tetragonal InNaTe2 (space group I4/mcm, No. 140) was studied in DFT-PBEsol, where its electron band mass equals 0.21 mₑ.

Within DFT-r2SCAN, melilite-type MgBa2Ge2O7 is found to have an electron band mass of 0.42 mₑ.